Simulation summary

formula & symmetry & system & theory & remark & result \\
\hline
TiTaO4 & Cmmm & at 15 GPa & PBE & - & mean density of states in a window of roughly ±0.2 eV centred on EF 0.563 states/eV per atom \\
CoNiSi4 & P4/mmm & +2% uniaxial deformation along [001] & r2SCAN & - & mean density of states in a window of roughly ±0.2 eV centred on EF 0.189 states/eV per atom \\
layered perovskite Sr2MoO4 & I4/mmm & -1.2% uniaxial strain along [100] & PBEsol & - & mean density of states in a window of roughly ±0.2 eV centred on EF 0.331 states/eV per atom; strain energy 1.951 meV/atom; uniaxial normal stress (compression negative) -3.740 GPa \\
iron & Fm-3m & - & WC & - & mean density of states in a window of roughly ±0.2 eV centred on EF 1.608 states/eV per atom; Fermi-surface average of vF 3.787 10⁵ m/s \\
B11 ZrAg & - & biaxial ε∥ = -1%, (100) plane & PBEsol & - & mean density of states in a window of roughly ±0.2 eV centred on EF 0.562 states/eV per atom; Fermi-surface average of vF 4.905 10⁵ m/s; strain energy 1.724 meV/atom; mean biaxial stress (tension positive) -1.440 GPa \\
FePtPd6 & P4/mmm & on the lattice of FePtNi6 & BLYP & - & mean density of states in a window of roughly ±0.2 eV centred on EF 0.914 states/eV per atom; spin polarization near EF -7.03 %; largest on-site spin moment 2.773 μB \\
NiCdGa4Bi4 & C222 & at p = 3 GPa & vdW-DF-cx & - & mean density of states in a window of roughly ±0.2 eV centred on EF 0.482 states/eV per atom \\
ScNbGa2 & P4/mmm & - & rSCAN & - & mean density of states in a window of roughly ±0.2 eV centred on EF 0.602 states/eV per atom; Fermi-surface average of vF 2.996 10⁵ m/s \\
HfSnSe2Te2 & - & isolated sheet, biaxial strain ε∥ = +1% & PBE & - & mean density of states in a window of roughly ±0.2 eV centred on EF 0.257 states/eV per atom; strain energy 1.742 meV/atom; mean normal membrane stress (tension positive) 0.591 N/m \\
BaAg4PSb & R3m & - & PBE & doubtful: the average over energy may be far from the value at the Fermi level itself, and can even change the other way & mean density of states in a window of roughly ±0.2 eV centred on EF 0.166 states/eV per atom \\
MgPb3 & P-6m2 & - & RPBE & - & mean density of states in a window of roughly ±0.2 eV centred on EF 0.493 states/eV per atom; Fermi-surface average of vF 10.69 10⁵ m/s; polycrystalline shear modulus in the Voigt-Reuss-Hill approximation 6.83 GPa; VRH Young's modulus 19.14 GPa; elastic stiffness c11 42.86 GPa; elastic stiffness c12 26.68 GPa \\
NbWSe4 & P-6m2 & - & LDA & - & mean density of states in a window of roughly ±0.2 eV centred on EF 0.471 states/eV per atom \\
AuSn2 & Fm-3m & - & r2SCAN & - & mean density of states in a window of roughly ±0.2 eV centred on EF 0.506 states/eV per atom \\
InB3As4 & R3m & at p = 3 GPa & PBE & - & mean density of states in a window of roughly ±0.2 eV centred on EF 0.242 states/eV per atom \\
Ge5Sn & P3m1 & - & PBEsol & - & mean density of states in a window of roughly ±0.2 eV centred on EF 0.054 states/eV per atom \\
CdSnO2 & P4/nmm & at p = 6 GPa & SCAN & - & mean density of states in a window of roughly ±0.2 eV centred on EF 0.170 states/eV per atom \\
1T-platinum ditelluride & - & biaxial ε∥ = -1.5%, (10-10) plane & PBE & - & mean density of states in a window of roughly ±0.2 eV centred on EF 0.416 states/eV per atom; Fermi-surface average of vF 5.450 10⁵ m/s; strain energy 3.405 meV/atom; mean biaxial stress (tension positive) -1.402 GPa \\
BiPd & P63/mmc & - & r2SCAN+rVV10 & - & mean density of states in a window of roughly ±0.2 eV centred on EF 0.456 states/eV per atom; Fermi-surface average of vF 8.768 10⁵ m/s \\
zinc tin nitride & P-6m2 & - & PBE & doubtful & mean density of states in a window of roughly ±0.2 eV centred on EF 0.123 states/eV per atom \\
CoAl2B6 & R-3m & - & r2SCAN & - & mean density of states in a window of roughly ±0.2 eV centred on EF 0.203 states/eV per atom; spin polarization near EF -35.03 %; largest on-site spin moment 1.907 μB \\
CoCuAl & Fmmm & - & r2SCAN & - & mean density of states in a window of roughly ±0.2 eV centred on EF 0.563 states/eV per atom; spin polarization near EF -36.64 %; largest on-site spin moment 1.529 μB \\
ThCoPb & P-62m & - & r2SCAN+rVV10 & - & mean density of states in a window of roughly ±0.2 eV centred on EF 0.305 states/eV per atom \\
PdAu2InSn & P3m1 & same cell size and shape as CoAu2InSn & LDA (VWN) & - & mean density of states in a window of roughly ±0.2 eV centred on EF 0.334 states/eV per atom \\
ScNi2Si2 & I4/mmm & same cell size and shape as LaNi2Si2 & PBE & - & mean density of states in a window of roughly ±0.2 eV centred on EF 0.655 states/eV per atom \\